Simulation summary

Q: What does r2SCAN give for MgO2Zn (No. 129) (-1% biaxial strain in the (001) plane)?
A: The strain energy is 1.846 meV per atom and the ⟨σ∥⟩ (tension positive) is -3.092 GPa.